Formula & Space group & Case & Theory & Remark & Result \\
\hline
In2O3 with an amorphous structure & - & In atom (bonded to 5 O; 3.48 Å from the defect) at an O vacancy (charge +2; the missing O was bonded to 3 In; nearest metals In at 2.1 Å, In at 2.1 Å, In at 2.3 Å, In at 3.5 Å and In at 3.6 Å) & HSE06 on r2SCAN geometries & such values missed their lab check, which had only other elements; a learned potential made the glass; includes a lasting rearrangement of the glass & quadrupole coupling C_Q of ¹¹⁵In 324 MHz \\
Ir & Fm-3m & He trapped at a vacancy & DFT (r2SCAN) & not checked against measurements & log10 of the vacancies per host atom needed to trap half of the He (100 °C) -67.7; log10 of the vacancies per host atom needed to trap half of the He (400 °C) -37.0; log10 of the vacancies per host atom needed to trap half of the He (800 °C) -22.7 \\
zinc-blende ZnS(110), with one H2S for each top Zn, a third of them split into SH and H & - & Cl atom (in ClMoO2; bonded to Mo) of the adsorbed product of the step S-H* + MoO2Cl2 → S-MoO2Cl* + HCl, θ = 0.82 nm⁻² & HSE06 ΔSCF on r2SCAN+rVV10 geometries & not checked against measurements; the surface is metastable, as it has a lower form; the product may have lower forms & core-level Cl 2p3/2 binding-energy shift (relative to Cl bonded to Mo in gaseous MoO2Cl2) -2.37 eV \\
gas-phase dissociative ionization e⁻ + In(OEt) → In⁺ + OEt + 2 e⁻ & - & - & PBE0-D3(BJ)//ωB97X-D3(BJ) & not checked against measurements; a structure keeps a stray imaginary mode & thermochemical threshold energy at 0 K 9.03 eV \\